First-principles data

r2SCAN gives Mn4SiBi2 [I4/mcm] a net spin moment of 0.0 Bohr magnetons per atom. r²SCAN+rVV10 gives Rb4NaCuO3 (rubidium sodium copper oxide) [Immm] a net spin moment of 0.0 Bohr magnetons per atom. HSE06 predicts that TaSbO5 [P2/c] has a net spin moment of 0.0 Bohr magnetons per atom. HSE06 predicts that W9O25 [P2/m] has a net spin moment of 0.1 Bohr magnetons per atom. r²SCAN+rVV10 predicts that Ge15Se2 [P-3m1] has a net spin moment of 0.0 Bohr magnetons per atom. r2SCAN predicts that Cs2MgGe (cesium magnesium germanide) [Cmcm] has a net spin moment of 0.0 Bohr magnetons per atom. r2SCAN gives RbSc4Zr3N8 [P63/mmc] a net spin moment of 0.0 Bohr magnetons per atom. r2SCAN gives Fe7Cu4Si3 (iron copper silicide) [Cmmm] a net spin moment of 1.2 Bohr magnetons per atom. r2SCAN gives B5C2N5 [P2/c] a net spin moment of 0.0 Bohr magnetons per atom. r²SCANh predicts that Bi4O7 (bismuth oxide) [Cmcm] has a net spin moment of 0.0 Bohr magnetons per atom. PBEsol gives Ti2TaIn2C2 [R-3m] a net spin moment of 0.0 Bohr magnetons per atom. r²SCAN+rVV10 gives Zr7Se12S2 [P-3] a net spin moment of 0.0 Bohr magnetons per atom. r2SCAN predicts that LiMg4GaF12 (lithium magnesium gallium fluoride) [I41md] has a net spin moment of 0.0 Bohr magnetons per atom. HSE06 gives KBaSnTaO6 [F-43m] a net spin moment of 0.0 Bohr magnetons per atom. r²SCAN+U gives dibarium ferrite [Cccm] a net spin moment of 0.0 Bohr magnetons per atom. r2SCAN predicts that ScCuSb (scandium copper antimonide) [P-6m2] has a net spin moment of 0.0 Bohr magnetons per atom. r2SCAN predicts that the Y-Ru-Rh compound Y2RuRh [Fm-3m] has a net spin moment of 0.0 Bohr magnetons per atom. B3LYP predicts that Rh15Ir(BO3)16 [R-3] has a net spin moment of 0.0 Bohr magnetons per atom. r2SCAN predicts that ZnTa3Te6 (zinc tantalum telluride) [P6322] has a net spin moment of 0.0 Bohr magnetons per atom. r²SCAN+rVV10 gives (AsH3)(H2S)7(As4S4)4 [P1] a net spin moment of 0.0 Bohr magnetons per atom. r2SCAN gives Y3ThN3F2 [R3m] a net spin moment of 0.0 Bohr magnetons per atom. r²SCANh gives BiTi2Ta(PO4)6 [R3] a net spin moment of 0.0 Bohr magnetons per atom. r2SCAN gives Zr3C2As2 [P63/mmc] a net spin moment of 0.0 Bohr magnetons per atom. r2SCAN predicts that the Hf-Os-Bi compound Hf2OsBi [P4/mmm] has a net spin moment of 0.0 Bohr magnetons per atom. HSE06 predicts that Sr2Bi3FeO12 [P-31m] has a net spin moment of 0.0 Bohr magnetons per atom. r²SCAN+U+rVV10 predicts that NiCr2O7 [R-3] (remark: the magnetic order is undecided) has a net spin moment of 0.2 Bohr magnetons per atom. HSE06 gives Li2ZnSiTe4 [I-4] a net spin moment of 0.0 Bohr magnetons per atom. r2SCAN predicts that Na2TiN2 (sodium titanium nitride) [C2/c] has a net spin moment of 0.0 Bohr magnetons per atom. r2SCAN predicts that Ir2Zn2Sb [Pcca] has a net spin moment of 0.0 Bohr magnetons per atom. r²SCAN+rVV10 gives GdSc22CrTe12Se24 [Pm] (remark: the magnetic order is undecided) a net spin moment of 0.1 Bohr magnetons per atom. HSE06 gives Ca11PbO12 (calcium lead oxide) [P-3m1] a net spin moment of 0.0 Bohr magnetons per atom. r2SCAN predicts that TiRe4N3 (titanium rhenium nitride) [P-6m2] has a net spin moment of 0.0 Bohr magnetons per atom.